Simulation summary

zincblende gallium(III) phosphide [#216], native gallium interstitial, net magnetization 1 μB (q = 0), 0 μB (q = -1) by r2SCAN meta-GGA (remark: one charge is never the lowest (negative U); such energies were too low in their lab check) → vertical emission energy for radiative electron capture at charge state 0 0.21 eV, Franck-Condon photoionization energy for electron release from charge -1 0.69 eV, classical (Franck-Condon) emission energy for radiative hole capture at charge -1 1.15 eV, vertical optical transition energy for hole ionization at q = 0 1.64 eV
amorphous Ga-Zn oxide (Ga:Zn = 1:1), O atom (bonded to 1 Ga and 3 Zn; 3.87 Å from the defect) at interstitial H (charge +1; as a hydroxyl; nearest metals Ga at 2.4 Å, Zn at 2.7 Å, Ga at 2.8 Å, Zn at 2.8 Å and Ga at 3.4 Å) by r2SCAN meta-GGA (remark: such values missed their lab check; a learned potential made the glass) → nuclear quadrupole coupling constant C_Q of ¹⁷O -2.79 MHz, electric field gradient asymmetry parameter 0.47
reaction Al(N(CH3)2)2Cl* → Al(N(CH3)2)Cl* + N(CH3)2* on Al-terminated D023-ZrAl3(110) by harmonic transition-state theory on r²SCAN+rVV10//rev-vdW-DF2 (remark: the same calculation in rev-vdW-DF2 missed its lab check on barriers) → 200 °C forward rate constant, log10(k/s⁻¹) 5.8, 300 °C forward rate constant, log10(k/s⁻¹) 7.1, 400 °C forward rate constant, log10(k/s⁻¹) 8.0, log10 kb (s⁻¹ per site, unit coverages) at 300 °C 3.6, log₁₀ of the surface reaction probability per collision from the gas phase at 300 °C 0.0
2H-aluminum nitride, complex of substitutional zirconium on the aluminum site and an interstitial hydrogen atom, charge +1, spin 1/2, about Cs symmetry, nucleus: Al with 4 N at 1.88 to 1.90 Å, 3.63 Å from the atom with the most spin by PBEsol on HSE06 geometries (remark: this charge is never the stable one) → spin density integrated over the atom's Voronoi cell 0.005 electrons